DFT results

## CdAlSbS in R3m, (11-20) surface, 10.6 Å film
HISS results
conduction band minimum below the vacuum level: 3.64 eV

## Pb2HgO2Cl2 in C2/m, (110) surface, 11.0 Å film
r²SCAN results
conduction band minimum below the vacuum level: 3.51 eV

## BaSiTe₃ (0 0 1) in P1̄, t_film = 7.9 Å
HSE12 results
conduction band minimum below the vacuum level: 3.55 eV

## KBaSb (112̄0) in P6₃/mmc, t_film = 6.0 Å
GGA-PBEsol results
conduction band minimum below the vacuum level: 2.31 eV

## BaTlAs (112̄0) in P3m1, t_film = 11.5 Å
GGA-PBEsol results
conduction band minimum below the vacuum level: 3.04 eV

## ordered Hf₀.₅Zr₀.₅S₁.₅Se₀.₅ in C2/m, sheet, 5L
r²SCAN+D3(BJ) results
conduction band minimum below the vacuum level: 5.30 eV

## LaPtI in P-3m1, sheet, 1 layer
vdW-DF-cx results
conduction band minimum below the vacuum level: 3.81 eV

## AlSiCN in P3m1, (11-20) surface, 7.7 Å film
HSE results
conduction band minimum below the vacuum level: 2.79 eV

## wolframite-type ScTaO₄ (1 1 0), t_film = 3.7 Å
TASK results
conduction band minimum below the vacuum level: 2.18 eV

## Fe2P2O7 in P21/c, (010) surface, 4.9 Å film
GAM results
conduction band minimum below the vacuum level: 4.63 eV

## W2SeTe3 in P2/m, sheet, 4 layers
rev-vdW-DF2 results
conduction band minimum below the vacuum level: 3.65 eV

## SrH2S2 in P-3m1, sheet, 4 layers
HSE06+D3 results
conduction band minimum below the vacuum level: 1.16 eV